gaseous ZnCl2(py), name: dichloro(pyridine)zinc
functional: ωB97M-V//ωB97X-D3(BJ)
Cl 3p weight in the hole orbital created by vertical ionization: 91 %
hole-orbital RMS radius (vertical ionisation): 2.0 Å

gaseous SiCl4(PMe3), name: tetrachloro(trimethylphosphine)silicon
functional: ωB97M-V//ωB97X-D3(BJ)
Cl 3p weight in the hole orbital created by vertical ionization: 44 %
P 3p weight in the hole orbital created by vertical ionization: 32 %
C 2p weight in the hole orbital created by vertical ionization: 7 %
P 3s weight in the hole orbital created by vertical ionization: 6 %
H 1s weight in the hole orbital created by vertical ionization: 4 %
hole-orbital RMS radius (vertical ionisation): 2.2 Å